{"compound": "Li2AgBiBr6", "space_group": "No. 5", "method": "r2SCAN+rVV10", "band centre from the valence band top (filled shells, Br 4p) [eV]": -2.09}
{"compound": "Ca8AgAu2", "space_group": "No. 8", "method": "r2SCAN", "energy of formation [eV per atom]": -0.36}
{"compound": "Sr2Zn2O2TeSe", "space_group": "No. 156", "method": "r2SCAN shifted to the HSE06 gap+SOC", "refractive index at 589 nm (across c)": 2.46, "refractive index at 589 nm (along c)": 2.23}
{"compound": "Rb2PbSn2S4", "space_group": "C2/m", "method": "r2SCAN+rVV10", "electrons per atom (filled shells, Rb 4p)": 6.0, "band centre from the valence band top (filled shells, Rb 4p) [eV]": -11.83, "electrons per atom (filled shells, Pb 6s)": 2.0, "band centre from the valence band top (filled shells, Pb 6s) [eV]": -7.47, "electrons per atom (filled shells, Pb 6p)": 1.5, "electrons per atom (filled shells, Sn 5s)": 1.6}
{"compound": "SrIrP", "space_group": "No. 198", "method": "r2SCAN", "interband ε2 (0.5 eV)": 21, "interband ε2 (0.75 eV)": 18, "interband ε2 (1 eV)": 26, "interband ε2 (1.25 eV)": 25, "interband ε2 (1.5 eV)": 17, "interband ε2 (2 eV)": 13}
{"compound": "Ag5Au4In", "space_group": "No. 12", "method": "r2SCAN", "interband ε2 (3 eV)": 4.9, "interband ε2 (5 eV)": 4.0}
{"compound": "Hf3CoBi", "space_group": "No. 11", "method": "r2SCAN", "plasma frequency [eV]": 2.54, "rms Fermi velocity [×10⁵ m/s]": 2.85, "resistivity times mean free path [×10⁻¹⁶ Ω m²]": 22.5, "lowest plasma frequency [eV]": 1.83, "highest plasma frequency [eV]": 3.17, "resistivity times mean free path along best axis [×10⁻¹⁶ Ω m²]": 14.3}
{"compound": "Ba2Ir2In3", "space_group": "No. 12", "method": "r2SCAN", "mean Bader basin volume (Ba) [Å³]": 27.7, "mean Bader basin volume (Ir) [Å³]": 28.1, "mean Bader basin volume (In) [Å³]": 24.1}